DFT results

Formula	Symmetry	Case	Method	Defect formation enthalpy ΔH_f [eV]
Ti2Si3C5	Imm2	neutral V_C (next to 1 Si and 3 Ti), 50-atom host supercell, chemical potentials taken from the elemental phases	PBEsol	1.65